Calculated properties

Crystal & System & Functional & Remark & net Ru atom uptake per ALD cycle at 400 °C [atoms/nm²] \\
\hline
thermal ALD of ruthenium on Ru(0001) with [RuCl2(CO)3]2 as the precursor and SiH(CH3)3 as the co-reactant & doses: 10 Pa for 2 s then 100 Pa for 10 s, with 5 s purges & a mean-field microkinetic model on r2SCAN+rVV10//rev-vdW-DF2 (worse than guessing on published processes) & this model missed its lab check; the model has no sink for the precursor's carbon, so any that stays limits growth; no growth of Ru, with solid C favoured; that may be false, as this functional puts deposition too far uphill; the outcome rests on a by-product's vapour pressure, which is very unsure & 0.00 \\